1. Co3LaSi2 in Imma, (211) surface plane, no spin: r²SCAN work function 3.91 eV
2. YGe2 in Cmcm, (111) surface plane: r²SCAN work function 3.78 eV